Calculated properties

* gaseous InMe2(O2CH), name: (formato)dimethylindium: G0W0@ωB97X-D3(BJ)//ωB97X-D3(BJ) (remark: not checked against measurements) electron binding energy of occupied level 14, numbered downward from the highest with degenerate levels taken together 30.3 eV, electron binding energy of occupied level 15, numbered downward from the highest with degenerate levels taken together 33.2 eV